Calculated properties

| Compound | System | Theory | Remark | Result |
|---|---|---|---|---|
| amorphous In-Ga-Zn-O (In:Ga:Zn = 1:1:2) | O atom (neighbours Zn at 1.88 Å (which has 4 O), In at 2.13 Å (5 O), In at 2.26 Å (6 O), In at 2.48 Å (6 O)), defect-free, quenched sample 2 | LAK ΔSCF on r2SCAN geometries | not checked against measurements; a learned potential made the glass | core-electron binding energy shift ΔCEBE of O 1s from the O mean in the defect-free film -0.46 eV |
| low quartz (silicon(IV) oxide) | pair made of O-site S and Si-site Ga, charge -1, atom: O with 1 Si at 1.58 Å and 1 Ga at 1.82 Å, 1.8 Å from the defect | r2SCAN ΔSCF | such values missed their lab check | O 1s core-level binding energy shift from the defect-free crystal -2.45 eV; initial-state O 1s binding-energy shift with respect to the pristine crystal -1.95 eV; core-hole screening component of the oxygen 1s XPS chemical shift vs. the defect-free crystal -0.50 eV |